Calculated properties

| Compound | System | Theory | Remark | Segregation energy from a substitutional site in bulk Rh (negative if bound) (most stable site) [eV] |
|---|---|---|---|---|
| Ru at the Σ3 symmetric tilt boundary with (111) boundary plane and [1-10] tilt axis in fcc Rh | 1 solute atom per 0.75 nm² | r²SCAN | this method missed its lab check | -0.03 |